Computed values

| crystal | system | theory | smallest distance between an boron atom and any molybdenum atom [Å] | Q_Bader of solute B [e] | dilation normal to the GB plane relative to the clean GB [Å] |
|---|---|---|---|---|---|
| boron-containing Σ = 7 (321)[-111] symmetrical tilt boundary in body-centred cubic Mo | interstitial, 1.08 solute atoms per nm² | r2SCAN | 2.17 | -1.06 | 0.06 |